* otherwise hydrogen-terminated diamond(110), reaction C2H4(g) → C2H4* (addition to dangling bonds; one C atom bonds to each site) at two top atoms that face each other across a trough (bare C and bare C), A = 1.07 nm² per surface cell: ωB97M-V//r2SCAN+rVV10 (remark: not checked against measurements) pre-reaction adsorption energy, negative when bound -0.22 eV, E(product) − E(separated reactants) -4.14 eV
* amorphous AlOF, ligand transfer F* + HI → I* + HF, which hands I to a top Al atom (originally bonded to 4 F and 2 O), surface area of 1.39 nm² per cell: rev-vdW-DF2//r2SCAN+rVV10 (remark: not checked against measurements; one site of one small amorphous model; the starting site has a lower form) binding energy of the reactant on the surface before reaction (negative if bound) -0.59 eV, reaction energy from the separated reactants to the separated products 0.51 eV, reaction energy with products still adsorbed, relative to the separated reactants 0.42 eV, desorption energy (E_des) of the gas-phase product 0.09 eV
* InP(111)A-2×2, otherwise clean, reaction H2(g) + CH3* → H* + CH4(g) (exchange with a surface group; the molecule's H atom bonds to the surface group's C atom, and the rest of the molecule stays on the surface) at a surface In atom, neighbouring P atom carrying H, lateral cell area 1.80 nm²: rev-vdW-DF2//r2SCAN+rVV10 (remark: not checked against measurements) pre-reaction adsorption energy, negative when bound -0.05 eV, reaction energy from separated reactants to separated products -0.38 eV, energy change from separated reactants to products still adsorbed on the surface -0.51 eV, E_des of the gaseous product 0.13 eV
* fluorinated (-111) facet of m-ZrO₂ carrying 18.0 F per square nanometre, ligand transfer F* + In(CH3)3 → CH3* + InF(CH3)2, which hands CH3 to a top Zr atom (originally bonded to 5 F and 3 O), surface area of 1.33 nm² per cell: rev-vdW-DF2//r2SCAN+rVV10 (remark: not checked against measurements; the starting site has a lower form; the surface is metastable, as it has a lower form) binding energy of the reactant on the surface before reaction (negative if bound) -0.44 eV, reaction energy from the separated reactants to the separated products 0.97 eV, reaction energy with products still adsorbed, relative to the separated reactants -0.21 eV, desorption energy (E_des) of the gas-phase product 1.17 eV
* β-Si₃N₄(0001) functionalized with 6.0 NH₂ and 6.0 NH per square nanometer, reaction N-SiH(NMe2)2* + NH2 → N-SiH(NMe2)(NMeCH2)* + NH3 (hydrogen abstraction by a radical; following N-H* + SiH(NMe2)3 → N-SiH(NMe2)2* + HNMe2; the grafted Si is bonded to one NH of the surface), in-plane supercell area of 1.50 nm²: HSE06-D3(BJ)//r2SCAN+rVV10 with a CCSD(T) cluster correction (remark: not checked against measurements; no other adsorption site was searched) reactant E_ad (negative for exothermic adsorption) 0.06 eV
* hydroxylated α-cristobalite SiO₂(101) with 4.9 single silanols per nm², reaction Ni(CO)4 → Ni(CO)3* + CO (neutral ligand's displacement), A = 1.63 nm² per surface cell: HSE06-D3(BJ)//r2SCAN+rVV10 (remark: not checked against measurements) pre-reaction adsorption energy, negative when bound -0.52 eV, reaction energy from separated reactants to separated products 0.68 eV, reaction energy at the most stable site found, from separated reactants to separated products 0.53 eV, energy change from separated reactants to products still adsorbed on the surface 0.50 eV, E_des of the gaseous product 0.18 eV
* hydroxylated α-Al₂O₃(0001) with 15.3 bridging OH/nm², reaction O-H* + SbCl3 → O-SbCl2* + HCl (first ligand exchange), A = 1.37 nm² per surface cell: ωB97M-V//r2SCAN+rVV10 (remark: not checked against measurements) pre-reaction adsorption energy, negative when bound -0.95 eV, reaction energy from separated reactants to separated products -0.23 eV, reaction energy at the most stable site found, from separated reactants to separated products -0.48 eV, energy change from separated reactants to products still adsorbed on the surface -0.60 eV, E_des of the gaseous product 0.38 eV
* (100)-oriented germanium (2×1 surface, 1 OH + 1 H on each dimer, all OH on one side of the dimer row), etch step (*Ge)2(*GeH)Ge(OH) + HCl(g) → (*Ge)(*GeH)GeCl(OH) + *GeH (HCl breaking the Ge-Ge back bond), at the Ge initially bonded to O at 1.80 Å and to Ge at 2.44, 2.45 and 2.52 Å, breaking its 2.45 Å bond, 1.28 nm² cell: r2SCAN+rVV10 (remark: not checked against measurements; a proton is already shared or passed in the adsorbed state) initial-state adsorption energy E_ad (negative for binding) -0.79 eV